Simulation summary

| Formula | System | Functional | Result |
|---|---|---|---|
| Σ5 (210)[001] symmetric tilt grain boundary of Cu3Au-type Al3Sc with substitutional Ta on Sc sites | 2.68 solute atoms/nm² | r2SCAN | min. Ta-Al interatomic distance, d_min 2.75 Å; GB expansion along the plane normal, referenced to the clean GB 0.03 Å |
| CsCl-type NiAl Σ3 (112)[1-10] symmetric tilt boundary with Ta replacing Ni | 4.98 solute atoms/nm² | r2SCAN | min. Ta-Al interatomic distance, d_min 2.46 Å; min. Ta-Ni interatomic distance, d_min 2.73 Å; net atomic charge of the Ta solute from Bader analysis -1.32 e; GB expansion along the plane normal, referenced to the clean GB 0.36 Å |